DFT results

Formula, Symmetry, Theory, Average DOS within approximately ±0.2 eV of the Fermi level [states/eV per atom]
V₅Pd, C2/m, WC, 0.944